DFT results

vdW-DF-C09 gives cubic Mn3Ga (Fm-3m) (remark: not the ground state) a calculated E_gap of 0.0 eV. Experimentally, Mn3Ga (tetragonal DO22, I4/mmm) has a band gap of 0 eV (a metal, no gap).
GGA-PBEsol predicts that Fe₂NiCu (#8) has a calculated E_gap of 0.0 eV.
GGA-PBE predicts that TaW₂Mo₃C₆ (#156) (ε_biax = +1.5% in the (0001) plane) has a calculated E_gap of 0.0 eV.
SCAN predicts that Si₁₁C (#6) (ε_biax = -0.5% in the (001) plane) has a calculated E_gap of 0.0 eV.